formula, symmetry, system, theory, result
Mg-Ir compound Mg2Ir, "Pnma, orthorhombic", (011) facet, PET-MAD, machine learning force field (MLFF) energy of nondissociative CH4 adsorption at MLFF-relaxed geometries -0.23 eV; machine-learned force field (MLFF) energy of side-by-side CH4 dissociation products at MLFF-optimized geometries -0.25 eV
Er-Sc-Ir-Ga compound ErScIr2Ga4, "Amm2, orthorhombic", (001) facet, PET-MAD, machine learning force field (MLFF) energy of nondissociative CH4 adsorption at MLFF-relaxed geometries -0.35 eV